Crystal, Space group, Theory, Result, measured
β-Li3PO4, Pmn21, r2SCAN meta-GGA, calculated density 2.51 g/cm^3; energy above the convex hull of competing phases -151 meV per atom; cohesive energy 5.02 eV atom⁻¹, "density = 2.46 g/cm³ (lithiophosphate, measured specific gravity)"
rocksalt PbTe, -, optB86b-vdW, calculated density 8.08 g/cm^3; energy above the convex hull of competing phases -231 meV per atom, density = 8.16 g/cm³ (300 K)